With DFT-PBEsol, we obtain for Ga2AlAs2Sb in #156 a frequency of the lowest Γ-point optical mode (negative values denote imaginary frequencies) of 29.95 1/cm. Calculations on BaSrCdLaTe4 in #74 (ordering with Imma symmetry, 50% of pairs unlike) with SevenNet-0 (machine-learned potential) yield an energy relative to the P2/m ordering of 0.173 meV atom⁻¹. With DFT-PBEsol, we obtain for Ga3S4 in C2/m a Debye temperature from elastic wave velocities of 318.5 K. Calculations on InGaAlAs3 in #107 with DFT-r2SCAN yield a density of states N(E) averaged over approximately EF ± 0.2 eV of 0.303 states/eV per atom. Calculations on AgCu2Sn4 in #12 with DFT-HSE06 yield a bulk modulus of 69 GPa. With SevenNet-l3i5 (machine-learned potential), we obtain for Hf2O in P-3m1 a cell volume per atom of 15.1 Å³/atom. Calculations on LiLuNiGe in #216 with DFT-PBEsol yield a frequency of the lowest Γ-point optical mode (negative values denote imaginary frequencies) of 163.2 1/cm. With rVV10, we obtain for C2H5N3S3 in #9 a cell volume per atom of 11.9 Å³/atom. Calculations on Hf6GeSi in Pm-3 with DFT-r2SCAN yield a density of states N(E) averaged over approximately EF ± 0.2 eV of 1.078 states/eV per atom, a G_Hill of 54.87 GPa, a Young's modulus (Voigt–Reuss–Hill average) of 143.1 GPa, an elastic stiffness coefficient c11 of 240.5 GPa, an elastic stiffness coefficient c12 of 62.23 GPa and an elastic stiffness coefficient c44 of 39.22 GPa. With DFT-HSE06, we obtain for Ag2Cu3 in #166 a bulk modulus of 106 GPa. Calculations on AgCu5 in #10 with optB86b-vdW (remark: doubtful: it includes the strain energy of another functional's geometry) yield an E_form of 0.07 eV/atom. With DFT-r2SCAN, we obtain for Sc2LiAgSe4 in Ima2 a cell volume per atom of 21.5 Å³/atom.